{"formula": "La₆BiAs₂Te₃", "sg": "C2/m", "xc": "r2SCAN+rVV10", "enthalpy of formation [eV per atom]": -1.79}
{"formula": "Ac₄Co₃FeO₁₂", "sg": "P1̄", "xc": "r2SCAN+U", "enthalpy of formation [eV per atom]": -2.62}
{"formula": "KBiTiO₄", "sg": "P2₁/c", "xc": "r²SCAN", "enthalpy of formation [eV per atom]": -2.34}
{"formula": "MnPd₅Pt₆", "sg": "Immm", "xc": "r²SCAN", "enthalpy of formation [eV per atom]": -0.18}
{"formula": "Sc₂MgHf₂", "sg": "R3̄m", "xc": "r²SCAN", "enthalpy of formation [eV per atom]": 0.04}
{"formula": "half-Heusler HfRhAs", "sg": "F-43m", "xc": "r²SCAN", "enthalpy of formation [eV per atom]": -1.07}
{"formula": "BaScHS₂", "sg": "P4/mmm", "xc": "r²SCAN", "enthalpy of formation [eV per atom]": -1.88}
{"formula": "NiTe", "sg": "R3m", "experiment": "NiTe (NiAs type, P63/mmc): formation enthalpy -8.52 kcal/mol (298 K)", "xc": "r²SCAN", "enthalpy of formation [eV per atom]": -0.19}
{"formula": "NaBi2Cl7", "sg": "P-1", "xc": "r2SCAN+rVV10", "enthalpy of formation [eV per atom]": -1.39}
{"formula": "K₂VBr₆", "sg": "C2/m", "xc": "r2SCAN+U+rVV10", "enthalpy of formation [eV per atom]": -1.36}
{"formula": "Zr₂Fe₂Si₂C", "sg": "C2/m", "xc": "r²SCAN", "enthalpy of formation [eV per atom]": -0.64}
{"formula": "V₂IrC", "sg": "P6₃/mmc", "xc": "r²SCAN", "enthalpy of formation [eV per atom]": -0.62}
{"formula": "RbKSnO₃", "sg": "C2/c", "xc": "r²SCAN", "enthalpy of formation [eV per atom]": -1.77}
{"formula": "Cs₂(OH)F", "sg": "P2₁/m", "xc": "r²SCAN", "enthalpy of formation [eV per atom]": -1.95}
{"formula": "Hf₃Zn", "sg": "Pm3̄m", "xc": "r²SCAN", "enthalpy of formation [eV per atom]": -0.06}
{"formula": "La₃IrZn₃", "sg": "C2/m", "xc": "r²SCAN", "enthalpy of formation [eV per atom]": -0.46}
{"formula": "K₂HgPu₃O₁₂", "sg": "P1̄", "xc": "r2SCAN+U", "enthalpy of formation [eV per atom]": -2.14}
{"formula": "Li2BaGeTe4", "sg": "I-42m", "xc": "r2SCAN+rVV10", "enthalpy of formation [eV per atom]": -1.02}
{"formula": "La₂MgAl₂", "sg": "Cmmm", "xc": "r²SCAN", "enthalpy of formation [eV per atom]": -0.33}
{"formula": "CaMnNiAs₂", "sg": "I4̄m2", "xc": "r²SCAN", "enthalpy of formation [eV per atom]": -0.72}
{"formula": "HfTiCuAu", "sg": "P4mm", "xc": "r²SCAN", "enthalpy of formation [eV per atom]": -0.34}
{"formula": "CsTlCo₂Cl₈", "sg": "P1̄", "xc": "r2SCAN+U+rVV10", "enthalpy of formation [eV per atom]": -1.07}
{"formula": "AlVO4-type AlPO4", "sg": "P-1", "experiment": "AlPO4 (phase not stated): formation enthalpy -1733.8 kJ/mol (single crystal, 298 K)", "xc": "r²SCAN", "enthalpy of formation [eV per atom]": -2.82}
{"formula": "Cs₃Ag₂F₇", "sg": "I4/mmm", "xc": "r²SCAN", "enthalpy of formation [eV per atom]": -2.21}